DFT results

At the PBEsol ΔSCF on r2SCAN+rVV10 geometries level, a C atom (in C2H7HfNO; bonded to 3 H and N; one of 2 alike) of the adsorbed product of the step (O)2Hf(NMe2)2* + H2O → (O)2Hf(NMe2)(OH)* + HNMe2 (earlier: Hf(NMe2)4 binds at O-H and loses NMe2 as HNMe2, then the grafted group loses NMe2 as HNMe2 to another O-H) on surface-hydroxylated m-HfO2(-111) (2.3 OH_t and 2.3 OH_br per nm²) (adsorbed at a surface density of 0.76 × 10¹⁴ per cm²) (remark: not checked against measurements; the product may have lower forms) shows a C 1s core-level shift (CLS) vs. C bonded to 3 H and N in gas-phase TDMAH, averaged over 8 such atoms of -0.43 eV.

At the r2SCAN ΔSCF on r2SCAN+rVV10 geometries level, a C atom (in a molecule with no bond to the surface; bonded to 3 H and Si; one of 2 alike) of intact adsorbed SiMe2Cl2 on amorphous SiO2 with 4.1 OH per nm² (coverage 0.69 per nm²) (remark: not checked against measurements; one small patch, and a learned potential made the glass; the surface is metastable, as it has a lower form) shows a core-level C 1s binding-energy shift (relative to C bonded to 3 H and Si in gaseous SiMe2Cl2) of -0.59 eV, an initial-state part of the C 1s shift (relative to C bonded to 3 H and Si in gaseous SiMe2Cl2) of 0.05 eV and a final-state (screening) part of the C 1s shift (relative to C bonded to 3 H and Si in gaseous SiMe2Cl2) of -0.64 eV.